Computed values

Crystal  Space group  System  Theory  Result
Co9P4  Pm-3m  -  r2SCAN  theoretical density 7.69 g/cm³; crystal binding energy relative to isolated atoms 4.61 eV atom⁻¹; N(EF) 0.406 per eV per atom
Au₂SnBr₈  C2/m  -  HSE06  calculated band gap 1.09 eV
MgSc2Se4  Imma  -  r2SCAN  theoretical density 4.40 g/cm³; energy relative to competing phases 36 meV atom⁻¹; crystal binding energy relative to isolated atoms 4.64 eV atom⁻¹
Na2Pd2O3  P-1  element: Pd  PET-MAD, harmonic (on a structure that the potential relaxed and DFT didn't)  frequency of the softest zone-centre optic mode with a machine-learning interatomic potential (negative when imaginary) 113 cm^-1; maximum phonon frequency at Γ from a machine-learned interatomic potential (no NAC) 564 cm^-1; minimum phonon frequency over cell-doubling q-points with a machine-learned interatomic potential (negative values denote imaginary frequencies) 57 cm^-1; largest imaginary phonon frequency from a machine-learning potential (given as negative, 0 if none) 0 cm^-1; phonon ω_max (MLIP) 585 cm^-1; average phonon frequency from a machine-learning interatomic potential 306 cm^-1